Simulation summary

crystal  case  theory  remark  result
amorphous multicomponent oxide with In, Ga and Zn cations in a mole ratio of 2:2:1  O atom (bonded to 1 In and 3 Ga at 1.86 to 2.61 Å), defect-free, melt-quenched sample 6  r2SCAN  such values missed their lab check; a learned potential made the glass  ¹⁷O C_Q 4.56 MHz; EFG asymmetry parameter η 0.52
amorphous multicomponent oxide with In, Ga and Zn cations in a mole ratio of 1:3:2  O atom (bonded to 2 Ga and 2 Zn at 1.91 to 2.01 Å), defect-free, melt-quenched sample 3  r2SCAN with semicore states  such values missed their lab check; a learned potential made the glass  ¹⁷O C_Q -2.42 MHz
short-circuited Ru(0001)/Hf0.5Zr0.5O2(111)/Ru(0001) capacitor with a polar Pca2_1 film  6 cation planes thick, ordered alloy, hcp Ru strained to fit the film, abrupt single-domain model, polarization counted from cubic fluorite, with 1 O removed for each outermost cation at its top interface, polarized toward the top interface  LDA on r2SCAN+rVV10 geometries  not checked against measurements; includes any change in the interface's reconstruction  energy of the oxygen-poor interface relative to the stoichiometric one (uncorrected, chemical potential set by O2 at 0 K) 4.51 eV per O removed
the gas-phase ion-pair formation e⁻ + TaCl5(NMe3) → TaCl5⁻ + NMe3⁺ + e⁻  -  B2GP-PLYP-D3(BJ)//ωB97X-D3(BJ)  not checked against measurements  thermodynamic threshold energy at 0 K 6.45 eV
thermal ALD of Rh on Rh(111) from Rh(CH2CHCH2)(CO)2, then N2H4  doses: 10 Pa for 2 s then 100 Pa for 10 s, with 5 s purges  a mean-field microkinetic model on RPBE//rev-vdW-DF2 (worse than guessing on published processes)  this model missed its lab check; the model has no sink for the precursor's carbon, so any that stays limits growth; no growth of Rh, with solid C favoured; that may be false, as this functional puts deposition too far uphill  net Rh loading per cycle at T = 100 °C 0.00 atoms/nm²
surface reaction Si2H6(ads) → 2 SiH3(ads) on the Si-terminated (210) face of TiSi (lattice parameters b < c < a)  -  optB88-vdW//rev-vdW-DF2  not checked against measurements; an adsorbate has partly split  ΔE_r (each adsorbed species calculated separately) -0.04 eV
adsorbate-free GaN(10-10)  etch step NF3(g) → 3 F (each on 1 Ga) + N (on 1 N), which frees N2 (NF3 breaking its N-F bond), simulation cell of 0.99 nm²  r2SCAN+rVV10  charges from the smooth valence density  overall Bader (AIM) charge on the atoms of gas-phase origin at the TS geometry -0.10 e; net charge of the gas-derived atoms from Bader analysis of the adsorbed product state -1.96 e
neutral Mg atom interacting with a neutral Ga atom in vacuum  for the lowest-energy unrestricted determinant found  scalar-relativistic r2SCAN  spin-contaminated, so the true ground state's may differ  number of excess majority-spin electrons at a distance of 0.7 Å 1